- LaMg(100) [Pm-3m]/TiO2(100) [P42/mnm] junction: r2SCAN+rVV10 minimum distance across the interface d_min 2.22 Å, dipole-induced potential shift at the interface -2.93 eV
- HfB2(0001) [P6/mmm]/NbGa3(001) [I4/mmm] junction, coincidence cell 2: r2SCAN+rVV10 W_sep 4.48 J m-2, minimum distance across the interface d_min 2.75 Å, contact potential difference Φ(HfB2) − Φ(NbGa3) 0.166 eV
- CuSi2Zr(111) surface in P4/nmm, #129: r²SCAN E_surf 1.5 J m-2
- CdCuGaS3 in C2221, #20, partner: Ag(001): r²SCAN r²SCAN adhesion energy per unit area on silver (001) 0.70 J m-2